Simulation summary

Q: What does HSE give for the monoclinic ordered CuAlSe₁.₅S₀.₅(110) surface (space group C2) (Se-terminated, with Al and Se beneath, from the bulk band edges)?
A: The CBM depth below vacuum is 3.8 eV.

Q: What does HSE give for the monoclinic TetCP(100) surface (space group P2₁) (Ca-terminated, with CaO, 2 O and O beneath, from the bulk band edges)?
A: The CBM depth below vacuum is -0.4 eV.

Task: estimate the r²SCAN result for the (001) surface of SrTm2S4 (space group Pnma) (ending in S over S and Sr, from the bulk band edges) (remark: 4f levels left out).
Answer: CBM depth below vacuum 3.8 eV

Task: estimate the r²SCAN result for the hexagonal aluminium selenite(112̄2) surface (space group P6₃/m) (terminated by O (out of SeO), with 2 O (out of 3 O), SeO, 2 Al (out of Al₂SeO), SeO (out of Al₂SeO), O (out of 3 O), Se (out of SeO) and 3 O beneath, from the bulk band edges).
Answer: CBM depth below vacuum 1.9 eV